First-principles data

r²SCAN gives a Si dangling bond bonded to two Si atoms and one Ge atom near the SiO₂/strained Si₀.₇₅Ge₀.₂₅(110) interface, Si₀.₇₅Ge₀.₂₅ at the in-plane lattice constant of Si (0.9 Å into the Si0.75Ge0.25 from interface 2) (remark: one site in one model; one charge is only metastable; the same calculation in HSE06 failed its lab check on Si and SiC) a +1/0 CTL relative to the Si₀.₇₅Ge₀.₂₅ VBM of -0.22 eV and a 0/-1 CTL relative to the Si₀.₇₅Ge₀.₂₅ VBM of 0.67 eV.
TASK predicts that a Si vacancy with added 3 H near the interface of HfO2/SiO2 on Si0.75Ge0.25(001) strained to Si (3.1 Å into the Si0.75Ge0.25 from interface 1, the upper (001) face of Si0.75Ge0.25 against SiO2) (remark: one site in one model; the same calculation in HSE06 missed its lab check) has a 0/-1 CTL relative to the Si₀.₇₅Ge₀.₂₅ VBM of 0.66 eV.